Compound & Symmetry & Case & Theory & Ionization energy [eV] \\
\hline
MgLa2TiO6 & R-3 & (11-20) slab, 5.6 Å film & PBE & 5.8 \\